Calculated properties

r2SCAN predicts that AgIn2Ni2 [No. 127] has a ⟨ε2^inter⟩ (800–2500 nm) of 18.
r2SCAN gives Cu2ZnGa [Pmmn] a ⟨ε2^inter⟩ (800–2500 nm) of 11.
r2SCAN gives CPtTi2V [No. 123] a ⟨ε2^inter⟩ (800–2500 nm) of 26.
r2SCAN predicts that Co5Pd [Cmmm] has a ⟨ε2^inter⟩ (800–2500 nm) of 38.
r2SCAN gives RuRh2PtGa4 [R-3m] a ⟨ε2^inter⟩ (800–2500 nm) of 26.
r2SCAN gives CaMgIrGe2 [I-4m2] a ⟨ε2^inter⟩ (800–2500 nm) of 30.
r2SCAN predicts that Ag6Au5Pd [No. 71] has a ⟨ε2^inter⟩ (800–2500 nm) of 25.
r2SCAN predicts that HfP2Sc [No. 141] has a ⟨ε2^inter⟩ (800–2500 nm) of 8.7.
r2SCAN gives Co2Sc2Sn [No. 65] a ⟨ε2^inter⟩ (800–2500 nm) of 25.
r2SCAN gives AlInSc6 [No. 123] a ⟨ε2^inter⟩ (800–2500 nm) of 35.
r2SCAN predicts that Cu4Ge2Sc3 [No. 189] has a ⟨ε2^inter⟩ (800–2500 nm) of 19.
r2SCAN predicts that CrPdZr2 [No. 123] has a ⟨ε2^inter⟩ (800–2500 nm) of 32.
r2SCAN gives Ag2LaScSn2 [No. 156] a ⟨ε2^inter⟩ (800–2500 nm) of 24.
r2SCAN predicts that Ge2PdY [No. 71] has a ⟨ε2^inter⟩ (800–2500 nm) of 28.
r2SCAN gives ScIrSi3 [I4mm] a ⟨ε2^inter⟩ (800–2500 nm) of 32.
r2SCAN+rVV10 predicts that GaI5Y4 [No. 12] has a ⟨ε2^inter⟩ (800–2500 nm) of 2.8.
r2SCAN gives LaSiZn [No. 119] a ⟨ε2^inter⟩ (800–2500 nm) of 21.
r2SCAN+rVV10 predicts that BiNiSe [No. 156] has a ⟨ε2^inter⟩ (800–2500 nm) of 29.
r2SCAN gives Cd8Ge4Sr3 [No. 139] a ⟨ε2^inter⟩ (800–2500 nm) of 19.
r2SCAN gives Co3Ga2Mo [No. 123] a ⟨ε2^inter⟩ (800–2500 nm) of 38.
r2SCAN gives Co3Sc2Si4 [No. 64] a ⟨ε2^inter⟩ (800–2500 nm) of 34.
r2SCAN predicts that BInIr2Ni [No. 123] has a ⟨ε2^inter⟩ (800–2500 nm) of 35.
r2SCAN gives AlBaSi [No. 194] a ⟨ε2^inter⟩ (800–2500 nm) of 7.0.
r2SCAN gives Sr2Pd3 [Immm] a ⟨ε2^inter⟩ (800–2500 nm) of 21.
r2SCAN gives Ag3Al2Au4 [No. 12] a ⟨ε2^inter⟩ (800–2500 nm) of 29.
r2SCAN gives Pd2PtZn3Zr3 [No. 189] a ⟨ε2^inter⟩ (800–2500 nm) of 39.
r2SCAN predicts that B6Ti2Zr [No. 191] has a ⟨ε2^inter⟩ (800–2500 nm) of 35.
r2SCAN+rVV10 gives LaPtSb [No. 194] a ⟨ε2^inter⟩ (800–2500 nm) of 20.
r2SCAN gives Ta3C2 [P-3m1] a ⟨ε2^inter⟩ (800–2500 nm) of 44.
r2SCAN predicts that YRhZn [Cmcm] has a ⟨ε2^inter⟩ (800–2500 nm) of 33.
r2SCAN predicts that Os2P2Yb [No. 139] has a ⟨ε2^inter⟩ (800–2500 nm) of 26.
r2SCAN predicts that La2Au4Al3Si [P-4m2] has a ⟨ε2^inter⟩ (800–2500 nm) of 27.